Computed values

At the r2SCAN level, BeP2 (C2/c) shows a band gap's slope at 300 K (by thermal expansion) of 0.01 meV/K, a band gap's zero point shift (by thermal expansion) of 9 meV and a band gap's shift at 300 K (by thermal expansion) of 10 meV.
According to r2SCAN, ZrGeO4 (I41/a) has a band gap's slope at 300 K (by thermal expansion) of -0.09 meV/K, a band gap's zero point shift (by thermal expansion) of -40 meV and a band gap's shift at 300 K (by thermal expansion) of -53 meV.
At the r2SCAN level, SrBiO3 (P21/c) shows a band gap's slope at 300 K of -0.37 meV/K, a band gap's zero point shift of -260 meV, a band gap's shift at 300 K of -304 meV, a band gap's change from 0 to 300 K of -44 meV and a mean electronic permittivity of 7.00.
At the r2SCAN level, Ba₃Se₂Te (Immm) shows a band gap's slope at 300 K of -0.36 meV/K, a band gap's zero point shift of -92 meV, a band gap's shift at 300 K of -167 meV, a band gap's change from 0 to 300 K of -75 meV and a mean electronic permittivity of 5.00.
At the r2SCAN level, F₅InMg (C2/c) shows a band gap's slope at 300 K (by thermal expansion) of -0.08 meV/K, a band gap's zero point shift (by thermal expansion) of -52 meV and a band gap's shift at 300 K (by thermal expansion) of -53 meV.
At the r2SCAN level, BaN₈OSi₆ (Imm2) shows a band gap's slope at 300 K (by thermal expansion) of 0.00 meV/K, a band gap's zero point shift (by thermal expansion) of -5 meV and a band gap's shift at 300 K (by thermal expansion) of -4 meV.
At the r2SCAN level, wurtzite ZnS (P63mc) shows a band gap's slope at 300 K (by thermal expansion) of -0.11 meV/K, a band gap's zero point shift (by thermal expansion) of -27 meV and a band gap's shift at 300 K (by thermal expansion) of -45 meV.
According to r2SCAN, CdGaNO (Pca2₁) has a band gap's slope at 300 K (by thermal expansion) of -0.06 meV/K, a band gap's zero point shift (by thermal expansion) of -21 meV and a band gap's shift at 300 K (by thermal expansion) of -31 meV.
At the r2SCAN level, monoclinic strontium orthosilicate shows a band gap's slope at 300 K of -1.58 meV/K, a band gap's zero point shift of -651 meV, a band gap's shift at 300 K of -936 meV, a band gap's change from 0 to 300 K of -285 meV and a mean electronic permittivity of 3.10.
At the r2SCAN level, spinel MgSc₂Te₄ shows a band gap's slope at 300 K (by vibrations at a fixed lattice) of -0.10 meV/K, a band gap's zero point shift (by vibrations at a fixed lattice) of -46 meV and a band gap's shift at 300 K (by vibrations at a fixed lattice) of -62 meV.
According to r2SCAN, BaPd₂S₄ (P2₁/m) has a band gap's slope at 300 K (by thermal expansion) of 0.02 meV/K, a band gap's zero point shift (by thermal expansion) of 0.00 meV and a band gap's shift at 300 K (by thermal expansion) of 6 meV.
At the r2SCAN level, B₂Se₆Sr (Cmc2₁) shows a band gap's slope at 300 K (by vibrations at a fixed lattice) of -0.96 meV/K, a band gap's zero point shift (by vibrations at a fixed lattice) of -155 meV and a band gap's shift at 300 K (by vibrations at a fixed lattice) of -368 meV.
According to r2SCAN, AgCdCuSe₄Si (I-4) has a band gap's slope at 300 K (by vibrations at a fixed lattice) of -0.06 meV/K, a band gap's zero point shift (by vibrations at a fixed lattice) of -39 meV and a band gap's shift at 300 K (by vibrations at a fixed lattice) of -43 meV.
According to r2SCAN, SiB3 (Imma) has a band gap's slope at 300 K (by vibrations at a fixed lattice) of -0.24 meV/K, a band gap's zero point shift (by vibrations at a fixed lattice) of -190 meV and a band gap's shift at 300 K (by vibrations at a fixed lattice) of -222 meV.
According to r2SCAN, chalcopyrite As₂BeGe has a band gap's slope at 300 K (by vibrations at a fixed lattice) of -0.30 meV/K, a band gap's zero point shift (by vibrations at a fixed lattice) of -62 meV and a band gap's shift at 300 K (by vibrations at a fixed lattice) of -120 meV.
At the r2SCAN level, CuGeSe₇Y₃ (P6₃) shows a band gap's slope at 300 K (by thermal expansion) of -0.06 meV/K, a band gap's zero point shift (by thermal expansion) of -2 meV and a band gap's shift at 300 K (by thermal expansion) of -16 meV.
At the r2SCAN level, beta-gallium(III) selenide shows a band gap's slope at 300 K (by thermal expansion) of -0.08 meV/K, a band gap's zero point shift (by thermal expansion) of -7 meV and a band gap's shift at 300 K (by thermal expansion) of -25 meV.
According to r2SCAN, MgSe₂Zn (P-4m2) has a band gap's slope at 300 K (by vibrations at a fixed lattice) of -0.57 meV/K, a band gap's zero point shift (by vibrations at a fixed lattice) of -99 meV and a band gap's shift at 300 K (by vibrations at a fixed lattice) of -224 meV.
According to r2SCAN, orthorhombic perovskite scandium aluminate has a band gap's slope at 300 K (by vibrations at a fixed lattice) of -0.53 meV/K, a band gap's zero point shift (by vibrations at a fixed lattice) of -657 meV and a band gap's shift at 300 K (by vibrations at a fixed lattice) of -730 meV.
According to r2SCAN, magnesium iron hydride (Mg₂FeH₆) (Fm-3m) has a band gap's slope at 300 K of -0.61 meV/K, a band gap's zero point shift of -521 meV, a band gap's shift at 300 K of -613 meV, a band gap's change from 0 to 300 K of -92 meV and a mean electronic permittivity of 4.80.
According to r2SCAN, BeCuGaSe₃ (Cm) has a band gap's slope at 300 K (by vibrations at a fixed lattice) of -0.27 meV/K, a band gap's zero point shift (by vibrations at a fixed lattice) of -59 meV and a band gap's shift at 300 K (by vibrations at a fixed lattice) of -114 meV.
According to r2SCAN, Ca₂O₃Sr (P-3m1) has a band gap's slope at 300 K (by thermal expansion) of 0.02 meV/K, a band gap's zero point shift (by thermal expansion) of 5 meV and a band gap's shift at 300 K (by thermal expansion) of 9 meV.
According to r2SCAN, BGaMg₂O₅ (Pbam) has a band gap's slope at 300 K (by thermal expansion) of -0.24 meV/K, a band gap's zero point shift (by thermal expansion) of -89 meV and a band gap's shift at 300 K (by thermal expansion) of -126 meV.
At the r2SCAN level, Lu₆O₁₂W (R-3) shows a band gap's slope at 300 K of -1.14 meV/K, a band gap's zero point shift of -819 meV, a band gap's shift at 300 K of -1034 meV, a band gap's change from 0 to 300 K of -215 meV and a mean electronic permittivity of 4.40.
At the r2SCAN level, cadmium sulfate (CdSO₄) (Cmcm) shows a band gap's slope at 300 K (by vibrations at a fixed lattice) of -1.00 meV/K, a band gap's zero point shift (by vibrations at a fixed lattice) of -487 meV and a band gap's shift at 300 K (by vibrations at a fixed lattice) of -686 meV.
At the r2SCAN level, O₃SrZn₂ (Immm) shows a band gap's slope at 300 K (by thermal expansion) of 0.01 meV/K, a band gap's zero point shift (by thermal expansion) of -20 meV and a band gap's shift at 300 K (by thermal expansion) of -11 meV.
At the r2SCAN level, Cu₂MgSe₄Si (Pmn2₁) shows a band gap's slope at 300 K (by vibrations at a fixed lattice) of -0.23 meV/K, a band gap's zero point shift (by vibrations at a fixed lattice) of -58 meV and a band gap's shift at 300 K (by vibrations at a fixed lattice) of -102 meV.
According to r2SCAN, half-Heusler RhSbTi has a band gap's slope at 300 K (by thermal expansion) of -0.02 meV/K, a band gap's zero point shift (by thermal expansion) of -2 meV and a band gap's shift at 300 K (by thermal expansion) of -5 meV.
At the r2SCAN level, GeO₈Zr₃ (I-42m) shows a band gap's slope at 300 K (by vibrations at a fixed lattice) of -0.73 meV/K, a band gap's zero point shift (by vibrations at a fixed lattice) of -512 meV and a band gap's shift at 300 K (by vibrations at a fixed lattice) of -624 meV.
At the r2SCAN level, Mo₃O₈Zn₂ (P6₃mc) shows a band gap's slope at 300 K (by thermal expansion) of 0.00 meV/K, a band gap's zero point shift (by thermal expansion) of -1 meV and a band gap's shift at 300 K (by thermal expansion) of 0.00 meV.
According to r2SCAN, K2NiF4-type Ba₂O₄Zr has a band gap's slope at 300 K (by thermal expansion) of 0.02 meV/K, a band gap's zero point shift (by thermal expansion) of 1 meV and a band gap's shift at 300 K (by thermal expansion) of 4 meV.
At the r2SCAN level, PKU-5 (Al4B6O15) shows a band gap's slope at 300 K (by thermal expansion) of -0.04 meV/K, a band gap's zero point shift (by thermal expansion) of -28 meV and a band gap's shift at 300 K (by thermal expansion) of -31 meV.